Simulation summary

formula; theory; shortest Ti–Si bond length between adsorbate and surface [angstrom]; shortest titanium-titanium bond from adsorbate to surface [angstrom]; shortest I–Ti bond length between adsorbate and surface [angstrom]; shortest I–Si bond length between adsorbate and surface [angstrom]; d_max(Ti-I) within the adsorbate [angstrom]
TiI3 adsorbed on the (131) surface of C54-phase TiSi2 with mixed Si/Ti termination (lattice parameters a < b < c); rev-vdW-DF2; 2.48; 3.05; 2.75; 3.05; 2.79